Calculated properties

Formula; Space group; Case; Theory; Remark; Surface energy [J/m²]
ScVO4 (010); P2/c; -; r2SCAN; -; 0.30
SrSc3Te6; C2/m; (021) surface; PBEsol; -; 0.41
AgCuGa2Se4 (102); I-4; -; r2SCAN; -; 0.41
ordered CdTe0.5S0.5 (201); P-4m2; -; r2SCAN; -; 0.39
V3W; Pm-3n; (111) surface; r2SCAN; -; 3.04
Rb2PdP2 (100); Cmcm; -; r2SCAN+rVV10; perhaps lowered by a distortion; 0.47
Be7SiN6; C222; (511) surface; r2SCAN; may be polar; 1.93
Cs2PbGe; I41cd; (100) surface; r2SCAN; -; 0.17
FeAlGe (103); I4mm; -; r2SCAN; -; 1.33
LiSrAsO4 (10-10); P6_3; -; r2SCAN; -; 0.90
FeB-type HfB (210); Pnma; -; r2SCAN; -; 2.64
chalcopyrite CdSiSb2 (100); -; -; r2SCAN; -; 0.55
Ta5Mo4B2 (170); Cmmm; -; r2SCAN; -; 3.28
Li3SnGe2 (112); Cmcm; -; r2SCAN+rVV10; perhaps lowered by a distortion; 0.58
Cs2TeSeS (101); Cc; -; r2SCAN+rVV10; -; 0.31
MgSb2 (110); I4_122; -; r2SCAN+rVV10; -; 0.54
Rb3Zn4As4Br (103); P4/mmm; -; PBEsol; -; 0.38
BiMg2AlTe2 (11-20); P3m1; -; r2SCAN+rVV10; -; 0.51
Ti5RhSb3 (11-20); P6_3/mcm; -; PBEsol; -; 1.44
(C2H6)(CH4)(HCl)2(PBrF2); P1; (210) surface; r2SCAN+rVV10; -; 0.08
FeSi3 (001); P2_1/m; nonmagnetic calculation; r2SCAN; -; 1.40
SbTe4 (11-26); R-3m; -; r2SCAN+rVV10; -; 0.21
ordered Hg0.5Zn0.5S (001); I-42d; -; r2SCAN; -; 0.45
Ba2HfTe4 (011); Pbam; -; r2SCAN+rVV10; -; 0.43
NbP2 (10-1); C2/m; -; r2SCAN; -; 1.23
ScSnP2 (0001); R-3m; -; r2SCAN; -; 0.39
Pt5Al2O4; P-3m1; (10-10) surface; r2SCAN; -; 1.71
ZrSnTe3; R-3; (10-14) surface; r2SCAN; -; 0.24
MgSn2WO6 (0001); R3; -; r2SCAN; -; 0.03
CuCo3O6 (100); C2/m; -; r2SCAN; -; 0.93
LaNdAl2O6 (02-21); R32; -; r2SCAN; -; 1.63
ordered Nb3Sn0.25Ge0.75 (01-12); R-3c; -; r2SCAN; -; 2.01